* SrCu4Ag (R3m, No. 160): GGA-PBEsol volume 16.4 Å³ per atom